DFT results

Calculations on spinel CuCr2Se4 with DFT-r2SCAN yield a copper electric field gradient (Vzz) of 0.00 ×10²¹ V/m², a chromium electric field gradient (Vzz) of -0.27 ×10²¹ V/m², a ηQ(Cr) of 0.00, a magnitude of CQ(Cr) of 0.970 MHz, a Cr NQR frequency ν_NQR (highest line) of 0.485 MHz and a selenium electric field gradient (Vzz) of 1.99 ×10²¹ V/m².
Calculations on CsRbSnS3 [#12] with r2SCAN+rVV10 yield a cesium electric field gradient (Vzz) of 5.63 ×10²¹ V/m², a ηQ(Cs) of 0.09, a magnitude of CQ(Cs) of 0.467 MHz, a Cs NQR frequency ν_NQR (highest line) of 0.100 MHz, a rubidium electric field gradient (Vzz) of -1.86 ×10²¹ V/m² and a ηQ(Rb) of 0.69.
With r2SCAN+rVV10, we obtain for Sr2PaNpS6 [#14] a strontium electric field gradient (Vzz) of -3.99 ×10²¹ V/m², a ηQ(Sr) of 0.63, a magnitude of CQ(Sr) of 29.4 MHz and a Sr NQR frequency ν_NQR (highest line) of 4.74 MHz.
Calculations on ordered Ag3In0.5Ga0.5 [#123] with DFT-r2SCAN yield an indium electric field gradient (Vzz) of 1.23 ×10²¹ V/m², a ηQ(In) of 0.00, a magnitude of CQ(In) of 23.0 MHz, an In NQR frequency ν_NQR (highest line) of 3.83 MHz, a gallium electric field gradient (Vzz) of 0.76 ×10²¹ V/m² and a ηQ(Ga) of 0.00.
Calculations on TiCo4Ge6 [I-42m] with DFT-r2SCAN yield a titanium electric field gradient (Vzz) of 1.51 ×10²¹ V/m², a ηQ(Ti) of 0.00, a magnitude of CQ(Ti) of 9.03 MHz, a Ti NQR frequency ν_NQR (highest line) of 1.93 MHz, a cobalt electric field gradient (Vzz) of -2.66 ×10²¹ V/m² and a ηQ(Co) of 0.33.
With r2SCAN+rVV10, we obtain for Cs2SnSe3 [C2/m] a tin electric field gradient (Vzz) of -12.9 ×10²¹ V/m² and a ηQ(Sn) of 0.81.
Calculations on SrAg2SnSe2S2 [#5] with r2SCAN+rVV10 yield a tin electric field gradient (Vzz) of 1.81 ×10²¹ V/m², a ηQ(Sn) of 0.10, a selenium electric field gradient (Vzz) of 25.8 ×10²¹ V/m², a ηQ(Se) of 0.67, a sulfur electric field gradient (Vzz) of 11.2 ×10²¹ V/m² and a ηQ(S) of 0.64.
Calculations on AcNiRuO6 [#149] with r2SCAN+U yield a ruthenium electric field gradient (Vzz) of 4.22 ×10²¹ V/m², a ηQ(Ru) of 0.00, a magnitude of CQ(Ru) of 46.9 MHz, a Ru NQR frequency ν_NQR (highest line) of 14.1 MHz, an oxygen electric field gradient (Vzz) of -7.92 ×10²¹ V/m² and a ηQ(O) of 0.90.